DFT results

| compound | symmetry | system | functional | result | measured |
|---|---|---|---|---|---|
| AlGa3Te2Se2 | - | sheet | PBEsol | alloy formation energy referenced to the corresponding Al2TeSe and Ga2TeSe sheets 10.82 meV atom⁻¹ | - |
| CsHgF3 | P4/mmm, no. 123 | neutral interstitial H (H(i)), 30-atom supercell at +2% (001) epitaxial strain | PBEsol | total magnetization of the cell 1 μB; highest spin magnetic moment among all atomic sites 0.340 μB | - |
| FeB-type TiSi | Pnma | (010) surface, 5.4 Å film | PBEsol | N(E) within ~0.2 eV of E_F 0.612 states/eV per atom | - |
| face-centered cubic elemental silver | - | (001) slab, 8.1 Å slab | PET-MAD-S 1.6 (machine-learned potential) | surface energy per unit area 1.0 J m-2 | Ag (Fm-3m): mean surface energy 1.1 J/m² (solid-vapour, at the melting point) |